In2IClBr4 (space group P1) by r²SCAN+rVV10 (remark: doubtful) => hole mass (harmonic mean over directions) 1.531 m_e
Ba2Sr2Bi2O (space group I4/mmm) by PBEsol+D3 => hole mass (harmonic mean over directions) 0.179 m_e, shear modulus (Hill average) 21.62 GPa, Young's modulus (Hill average) 54.83 GPa, elastic constant C11 84.28 GPa, elastic constant C12 17.21 GPa, elastic constant C13 22.55 GPa
RbBaP (space group P63/mmc) by r²SCAN => hole mass (harmonic mean over directions) 0.273 m_e
NaLiGa2Se4 (space group I-4) by r²SCAN => hole mass (harmonic mean over directions) 0.554 m_e
K2H2S (space group C2/c) by r²SCAN (remark: doubtful: two programs disagree under PBEsol) => hole mass (harmonic mean over directions) 3.498 m_e
ScMoN3 (space group Pmc21) by DFT-LDA => hole mass (harmonic mean over directions) 1.124 m_e
RbSnAs (space group P3m1) by GGA-PBEsol => hole mass (harmonic mean over directions) 0.282 m_e, shear modulus (Hill average) 15.01 GPa, Young's modulus (Hill average) 37.99 GPa, elastic constant C11 56.38 GPa, elastic constant C12 15.92 GPa
Ag2H6N2IBr (space group Pm) by r²SCAN (remark: doubtful) => hole mass (harmonic mean over directions) 1.814 m_e
P4O2S2TeSe (space group Cm) by rVV10 => hole mass (harmonic mean over directions) 0.426 m_e
BaSr3Ca2O6 (space group C2/m) by r²SCAN (remark: doubtful) => hole mass (harmonic mean over directions) 0.859 m_e
NaCd2AlS4 (space group I-42m) by r²SCAN => hole mass (harmonic mean over directions) 0.843 m_e
AgZnSbO4 (space group I-4) by r²SCAN (remark: doubtful) => hole mass (harmonic mean over directions) 2.637 m_e
BeHgS2 (space group Pmc21) by GGA-PBEsol => hole mass (harmonic mean over directions) 0.442 m_e, shear modulus (Hill average) 32.20 GPa, Young's modulus (Hill average) 84.53 GPa, Poisson's ratio (Hill average) 0.313, longitudinal speed of sound in a polycrystal 4.435 km/s
GaBiSe (space group P21/m) by r²SCAN+rVV10 => hole mass (harmonic mean over directions) 0.135 m_e
Li2Ga2S3Se (space group C2) by GGA-PBEsol => hole mass (harmonic mean over directions) 0.551 m_e, shear modulus (Hill average) 20.47 GPa, Young's modulus (Hill average) 53.26 GPa, Poisson's ratio (Hill average) 0.301, longitudinal speed of sound in a polycrystal 4.648 km/s
MgZnHgO3 (space group P2/m) by r²SCAN+D3(BJ)-ATM (remark: doubtful) => hole mass (harmonic mean over directions) 1.144 m_e
RbAlSi (space group P-6m2) by r²SCAN (remark: doubtful) => hole mass (harmonic mean over directions) 0.268 m_e
Na2Mg2AsSb (space group P4mm) by optPBE-vdW => hole mass (harmonic mean over directions) 0.455 m_e, shear modulus (Hill average) 18.40 GPa, Young's modulus (Hill average) 46.01 GPa, elastic constant C11 69.59 GPa, elastic constant C12 6.09 GPa
Cs2LiInI4 (space group P2/m) by r²SCAN (remark: doubtful) => hole mass (harmonic mean over directions) 0.894 m_e
KPS2 (space group P-3m1) by M11-L => hole mass (harmonic mean over directions) 0.832 m_e, median energy of the optical transitions 3.452 eV
BaCaBiBr (space group R-3m) by rev-vdW-DF2 => hole mass (harmonic mean over directions) 1.223 m_e, shear modulus (Hill average) 12.65 GPa, Young's modulus (Hill average) 32.82 GPa, elastic constant C11 42.45 GPa, elastic constant C12 22.40 GPa, elastic constant C13 19.20 GPa
Cd3ZnSe3Te (space group P3m1) by DFT-LDA => hole mass (harmonic mean over directions) 0.162 m_e
MgHgZn2Se4 (space group R3m) by GGA-PBEsol => hole mass (harmonic mean over directions) 0.171 m_e, shear modulus (Hill average) 19.10 GPa, Young's modulus (Hill average) 51.37 GPa, elastic constant C11 82.10 GPa, elastic constant C12 43.52 GPa
La3Tl3S3TeSe2 (space group Cm) by GGA-PBEsol => hole mass (harmonic mean over directions) 0.389 m_e, shear modulus (Hill average) 18.87 GPa, Young's modulus (Hill average) 48.58 GPa, highest zone-centre vibration of the computed cell 223.5 cm⁻¹, energy of mixing from LaTlSSe and LaTlSTe in the R3m structure 3.420 meV/atom, Poisson's ratio (Hill average) 0.287